{"compound": "ordered Hf0.5Zr0.5O2", "space_group": "Pc", "system": "H-W pair (H_i–W_Hf), N↑ − N↓ equivalent to 1 μB at q = -2 and 0 μB at q = -3, higher-lying local minimum at q = -3", "method": "HISS + one-dimensional multiphonon theory with HSE06 coupling", "remark": "such values missed their lab check badly, and real capture can be far faster", "direct multiphonon capture cross-section at 300 K (electron capture at charge -2) [cm²]": 2.2e-19}
{"compound": "alpha-quartz silicon(IV) oxide", "space_group": "P3221", "system": "K-C pair (K_i–C_O), N↑ − N↓ equivalent to 2 μB at q = +1 and 1 μB at q = 0, higher-lying local minimum at q = +1", "method": "r2SCAN + one-dimensional multiphonon theory with HSE06 coupling", "remark": "one vibration describes it poorly; from an extrapolated curve; near or past the s-wave limit, so it only shows fast capture; such values missed their lab check badly, and real capture can be far faster", "direct multiphonon capture cross-section at 300 K (hole capture at charge 0) [cm²]": 1.5e-14}
{"compound": "4H-carborundum", "space_group": "P63mc", "system": "vacancy-Al pair (v_C–Al_Si), hk pair with h on the C sublattice and k on the Si sublattice, net magnetic moment 1 μB when the charge is 0 and 0 μB when it is -1", "method": "r2SCAN + one-dimensional multiphonon theory with HSE06 coupling", "remark": "the spin is unsure; from an extrapolated curve; other routes probably dominate; such values missed their lab check badly, and real capture can be far faster", "direct multiphonon capture cross-section at 300 K (hole capture at charge -1) [cm²]": 7.4e-22}
{"compound": "wurtzite aluminium nitride", "space_group": "P63mc", "system": "Na replacing Al (Na_Al), N↑ − N↓ equivalent to 2 μB at q = 0 and 1 μB at q = -1, higher-lying local minimum at q = -1", "method": "r2SCAN + one-dimensional multiphonon theory with HSE06 coupling", "remark": "from an extrapolated curve; other routes probably dominate; such values missed their lab check badly, and real capture can be far faster", "direct multiphonon capture cross-section at 300 K (hole capture at charge -1) [cm²]": 4.1e-17}
{"compound": "monoclinic ZrO2", "space_group": "P21/c", "system": "interstitial Zr, net spin 1 μB at charge +3 and 0 μB at charge +2", "method": "r2SCAN + one-dimensional multiphonon theory with HSE06 coupling", "remark": "other routes probably dominate; such values missed their lab check badly, and real capture can be far faster", "direct multiphonon capture cross-section at 300 K (electron capture at charge +3) [cm²]": 1e-14}
{"compound": "cubic scandium sesquioxide", "system": "Zr replacing Sc (Zr_Sc), Sc sublattice position coordinated by 6 O atoms, mean separation 2.12 Å, total spin magnetization 0 μB (charge state +1), 1 μB (charge state 0)", "method": "r2SCAN + one-dimensional multiphonon theory with HSE06 coupling", "remark": "one charge is never the lowest (negative U); from an extrapolated curve; other routes probably dominate; such values missed their lab check badly, and real capture can be far faster", "direct multiphonon capture cross-section at 300 K (electron capture at charge +1) [cm²]": 3e-18}
{"compound": "rhombohedral lanthanum aluminium oxide", "space_group": "R-3c", "system": "Co replacing Al (Co_Al), M_tot = 3 μ_B at q = -1, M_tot = 2 μ_B at q = -2", "method": "DD-r2SCAN + one-dimensional multiphonon theory with HSE06 coupling", "remark": "a lower electronic state was found; depends on where the coupling is taken; such values missed their lab check badly, and real capture can be far faster", "direct multiphonon capture cross-section at 300 K (electron capture at charge -1) [cm²]": 8.8e-20}
{"compound": "wurtzite gallium mononitride", "system": "S-Mn pair (S_N–Mn_Ga), N↑ − N↓ equivalent to 4 μB at q = +1 and 5 μB at q = 0, higher-lying local minimum at q = +1", "method": "HISS + one-dimensional multiphonon theory with HSE06 coupling", "remark": "other routes probably dominate; such values missed their lab check badly, and real capture can be far faster", "direct multiphonon capture cross-section at 300 K (electron capture at charge +1) [cm²]": 1.6e-23}